Simulation summary

Task: estimate the rSCAN result for Rb2HCl in P4/mmm (remark: doubtful: it includes the strain energy of another functional's geometry).
Answer: alloy formation enthalpy from the Fm-3m parent compounds RbCl and RbH 26.88 meV per atom